DFT results

| formula | symmetry | system | theory | remark | computed band gap [eV] | experimental value |
|---|---|---|---|---|---|---|
| Sc2SeS2 | Immm | - | HSE06 | - | 2.1 | - |
| TeSeCl | C2/m | - | HSE06 | - | 0.0 | - |
| MgFe2PdO6 | R3 | - | HSE06 | - | 2.5 | - |
| CaC2O2N2 | R3c | - | an optimally tuned hybrid | - | 6.4 | - |
| DyAsTe | Pnma | start: HSE06 | GW (G0W0@HSE06) | 4f levels left out | 0.7 | - |
| scheelite-type BaMoO4 | - | - | r2SCAN | - | 4.5 | optical gap 4.47 eV (scheelite, powder, ball-milled 30 min at 850 rpm, crystallite size 27 nm, UV-Vis absorption) |
| BaCuSiTe3 | Pc | - | r²SCAN+rVV10 | - | 1.6 | BaCuSiTe3 (monoclinic): band gap 1.65 eV |
| Rb2AgScCl6 | Fm-3m | - | HSE06 | - | 4.9 | - |